Calculated properties

Compound  Space group  System  Theory  Work function [eV]
Pr2Sm3Sn4  P21/c  (001) surface  r2SCAN  3.13
MnIn3 intermetallic  #136  (1 0 2) face  r2SCAN  4.01